sodium magnesium arsenide (NaMgAs) (No. 129)
functional: r2SCAN
calculated minimum direct energy gap: 1.698 eV